DFT results

Calculations on a Zr atom (in C6H18N3Zr; bonded to 3 N, and to 2 O of the surface) of the adsorbed product of the step Zr(NMe2)4 → Zr(NMe2)3* + NMe2* on pristine (101̄0)-oriented slab of wurtzite-phase ZnO (surface concentration Γ = 0.75 nm⁻²) with HSE06 ΔSCF on r2SCAN+rVV10 geometries (remark: its lab check passed, but had no case like this; its calibration, in a metal, may not carry over; the product may have lower forms; less sure for a transition metal in a compound) yield a core-level Zr 3d5/2 binding energy (from the vacuum level of the adsorbate-free surface, calibrated to one measured line) of 186.63 eV.
Calculations on the reaction H2S(g) → SH* + H* (dissociative adsorption; SH goes to the In atom and H to the As atom) at a threefold atom at the trench's edge and the dimer atom that it bears (bare In and bare As) on clean InAs(001)-β2(2×4) (2.96 nm² surface cell) with transition-state theory on RPBE//r2SCAN+rVV10 (remark: r2SCAN+rVV10 missed its lab check on barriers) yield a log10 of the rate of crossing the barrier in s⁻¹ (from the gas at 1 Torr, per free site, 400 °C) of -1.0, a log10 of the rate of crossing the barrier in s⁻¹ (from the gas at 1 Torr, per free site, 550 °C) of -0.3 and a log10 of the rate of crossing the barrier in s⁻¹ (from the gas at 1 Torr, per free site, 700 °C) of 0.2.
Calculations on the (101̄0) 180° domain wall in wurtzite Al₀.₅₀₀Zn₀.₂₅₀Hf₀.₂₅₀N (zigzag inversion domain boundary (IDB*), single random configuration of 216 sites) with r2SCAN+rVV10 yield a lattice constant a (of a single domain) of 3.272 Å and a lattice constant c (of a single domain) of 5.073 Å.
Calculations on an O atom (bonded to 1 Si at 1.53 Å; 0.0 Å from the defect's centre; 5.5 Å into the amorphous SiO2 from the interface) at an O dangling bond (backed by one Si) (charge -1; 5.5 Å into the amorphous SiO2 from the interface) in a stack of SiO₂/Si₀.₅Ge₀.₅(001) strained to Si with PBEsol ΔSCF on HSE06 geometries (remark: atoms' shifts narrowly missed their lab check; one small model of the interface; the alloy is an ordered stand-in) yield a core-level O 1s binding-energy shift (relative to the same atom without the defect) of -4.95 eV, an initial-state part of the O 1s shift (relative to the same atom without the defect) of -4.05 eV and a final-state (screening) part of the O 1s shift (relative to the same atom without the defect) of -0.90 eV.
Calculations on the Cr_Sn defect in rutile SnO₂ (minimum-energy configuration at every charge state) with DD-r2SCAN (remark: the supercell may bias an open shell's anisotropy; not checked against measurements) yield a lowest principal value of the elastic dipole (positive if it expands the crystal) (charge -1, Fermi level at the valence band top) of -7.2 eV, a middle principal value of the elastic dipole (positive if it expands the crystal) (charge -1, Fermi level at the valence band top) of -5.4 eV and a highest principal value of the elastic dipole (positive if it expands the crystal) (charge -1, Fermi level at the valence band top) of -3.6 eV.
With r2SCAN on HSE06 geometries, we obtain for Ti on Hf's site next to Zr on Hf's site in monoclinic HfO2 (space group P21/c) (charge -2, spin 1, about C1 symmetry, nucleus: Ti with 7 O at 2.14 to 2.34 Å, part of the defect and with the most spin) (remark: transition-metal guests' couplings missed their lab check; the orbital term is left out, and may be large; in a test radical the isotropic part was over 25% off the all-electron value) an axial ⁴⁷Ti hyperfine coupling b (A∥ = a + 2b) of -2.83 MHz.
Calculations on CH₃CHI* on hfac-precovered Rh(111) (1.3 hfac/nm²) (1.57 nm² cell, hfac: hexafluoroacetylacetonate) with rev-vdW-DF2 (remark: this method missed its lab check on clean surfaces) yield a formation energy (against CH4(g), HI(g) and H2(g)) of 0.07 eV.
With PBEsol (partly with r2SCAN force constants) + T-matrix and Boltzmann transport, we obtain for Bi on Al's site in α-Al2O3 (space group R-3c) (charge +2, no free-carrier scattering, 1e20 defects/cm³) (remark: the same calculation in r2SCAN missed its lab check on dopants that give free carriers; the defect's scattering is probably a little low; may not be converged in the phonon mesh) a lattice thermal conductivity at 300 K (perpendicular to c) of 23.1 W/(m K) and a lattice thermal conductivity at 300 K (along c) of 23.5 W/(m K).
Calculations on atomic H on the Mo/Si-terminated tetragonal MoSi2(110) surface (H coverage 1.9 atoms/nm², lowest-energy site) with rev-vdW-DF2 yield a height of H above the clean surface's top atoms of 1.71 Å, a distance from H to the nearest Mo of 1.76 Å and a Bader charge of H of -0.33 e.
With r2SCAN+rVV10 on rev-vdW-DF2 geometries, we obtain for an ordered monolayer of the sulfonic acid C18H38O3S (R-SO3H → RSO3* + H*, R = octadecyl, H* on a surface anion) on bare GaN(10-10) (2.43 molecules per nm², 2 per cell) (remark: this kind of calculation missed its lab check; such changes were mostly too negative) a change in work function on coating (the step in the vacuum level, with no band bending) of -0.39 eV.
Calculations on GaP (space group F-43m) doped with 3.9×10²⁰ cm⁻³ Sn occupying 1.56% of the Ga sublattice (periodic neutral impurities, r2SCAN lattice of the undoped host, spin-orbit coupling neglected) with TASK on r2SCAN geometries (remark: not checked against measurements; its carriers are neither clearly free nor bound) yield a band velocity relative to the undoped band's (corrected for the array's band folding, conduction band, at the level that one electron per dopant would reach) of 0.89, a spectral weight kept by the unfolded band (conduction band, at the level that one electron per dopant would reach) of 65 %, a share of the band on Sn (conduction band, at the level that one electron per dopant would reach) of 12 % and a share of the band on the replaced atom before doping (conduction band, at the level that one electron per dopant would reach) of 0.9 %.
Calculations on the bound F–vacancy pair, with the vacancy on the C site, in Mo₂C (space group Pbcn) with r2SCAN+rVV10 on rescaled r2SCAN geometries (remark: not checked against measurements) yield a log10 of the vacancies per host atom needed to trap half of the F (100 °C) of -9.4, a log10 of the vacancies per host atom needed to trap half of the F (400 °C) of -5.1 and a log10 of the vacancies per host atom needed to trap half of the F (800 °C) of -3.1.
With r2SCAN+rVV10, we obtain for a top Al atom (originally bonded to 5 F) carrying 1 CF3COO (the surface has 1 F fewer) on five-coordinate site of α-AlF₃(011̄2) (1.92 nm² surface cell) a Bader charge of the Al atom of 2.66 e, a total Bader charge of the ligands of -0.85 e, an outward displacement of the Al atom of 0.17 Å, a length of the Al atom's shortest bond to the surface of 1.79 Å and a number of the Al atom's remaining bonds to the surface of 5.
Calculations on the Ti_Ga–Li_Ga pair in β-Ga₂O₃ (q = 0, S = 1/2, 4-fold and 6-fold coordinated Ga sites with mean O–Ga distances of 1.84 and 2.00 Å, approximate C1 symmetry) with DD-PBE0 on HSE06 geometries yield a net spin on all the Ga atoms of -0.02 electrons, a net spin on all the Li atoms of 0.00 electrons, a net spin on all the O atoms of 1.02 electrons and a net spin on all the Ti atoms of 0.00 electrons.
With LAK on r2SCAN geometries, we obtain for an O atom (bonded to 2 Ga and 1 Zn; 3.99 Å from the defect) at interstitial H (charge -1; as a hydroxyl; nearest metals Ga at 2.3 Å, Ga at 2.5 Å, Ga at 2.6 Å, Zn at 2.7 Å and Ga at 2.9 Å) in amorphous Ga-Zn mixed oxide with a molar Ga-to-Zn ratio of 5:1 (remark: such values missed their lab check; a learned potential made the glass; metals trap two of the electrons) a quadrupole coupling C_Q of ¹⁷O of 4.37 MHz.
Calculations on one impact of a neutral 35 eV Ar atom on clean β-Si₃N₄ (0001) surface after reconstruction (normal impact, in-plane distance from the aim point 1.78 Å for N (depth 0.8 Å) and 0.46 Å for Si (depth 1.9 Å), sample at 0 K, depths referenced to the topmost host atom, negative outward) with r2SCAN molecular dynamics (remark: one trajectory, not a mean) yield a distance from the projectile to its nearest atom (at 34.5 fs) of 2.11 Å, a distance from the projectile to its nearest atom (at 51.3 fs) of 2.22 Å, a distance from the projectile to its nearest atom (at 68.5 fs) of 2.26 Å, a distance from the projectile to its nearest atom (at 84.7 fs) of 2.50 Å, a distance from the projectile to its nearest atom (at 115 fs) of 3.47 Å and a distance from the projectile to its nearest atom (at 130.1 fs) of 3.75 Å.